Formula; Case; Theory; Remark; Mean effective coordination number of Zr; Mean bond length of Zr [Å]; Mean Bader charge of Zr [e]; Mean change in the bond vectors far from the dopants [Å]
freestanding (-111)-oriented monoclinic HfO2 (P21/c) thin film with a thickness of 6 cation layers; bare, doped with 1 Zr for Hf per 44 Å² cell, dopants in the outermost cation layer; r²SCAN+rVV10; not checked against measurements; 5.2; 2.101; 2.64; 0.00